First-principles data

PET-OMAD-S (machine-learned potential) gives Ti₂Ru₃RhAl₂ intermetallic (P4/mmm, No. 123) (biaxially strained by -2% in the (001) plane) a volume of 13 Å³ per atom. MACE-MPA-0 (machine-learned potential) gives Al3SbAs2 (P3m1) (remark: without LO-TO splitting) a highest optical phonon frequency at Γ of 347 1/cm. CHGNet 0.3.0 (machine-learned potential) gives B2 TiPt (P = 9 GPa) (remark: without LO-TO splitting) a highest optical phonon frequency at Γ of 96 1/cm. PBE+D3(BJ) predicts that Pt3 Se4 Te2 (P3̄m1, No. 164) (biaxially strained by +0.75% in the (0001) plane) (remark: doubtful: the k-mesh, or the interpolation on it, may be too coarse) has a DOS near EF (about ±0.2 eV) of 0.305 states/eV per atom. PBE gives Ba4Ti2PtO10 (Cmce) (+3% uniaxial strain along [010], other dimensions held) (remark: doubtful) a harmonic average of the effective mass of holes over crystal directions of 2.491 m₀. PBEsol gives Cs2SiTe4 (P-1) a volume of 42 Å³ per atom. PBEsol gives hexagonal tantalum diboride a DOS near EF (about ±0.2 eV) of 0.335 states/eV per atom and an average electron speed at the Fermi level of 8.657 10⁵ m/s. vdW-DF-C09 predicts that the magnesium cadmium zinc oxide MgCdZnO₃ (P2₁, No. 4) (biaxially strained by -1.5% in the (001) plane) has an effective mass of electrons of 0.20 m₀. r²SCAN predicts that the barium tin titanium oxide Ba₂SnTiO₆ (P4mm, No. 99) has an effective mass of electrons of 0.52 m₀. LDA predicts that the lanthanum nickel germanide LaNi₂Ge₂ (I4/mmm, No. 139) (uniaxial strain ε = -1% along [001]) has a volume of 17 Å³ per atom. LDA predicts that scandium nitride (Fm3̄m, No. 225) (with the lattice vectors of InN) has a theoretical energy band gap of 0.0 eV. Experiment gives unstrained ScN (Fm-3m) a band gap of 0.9 eV. rev-vdW-DF2 predicts that the tin lead sulfide SnPb₃S₄ (Pm, No. 6) has an average Pb-site bond length (3 nearest neighbors) of 2.952 Å.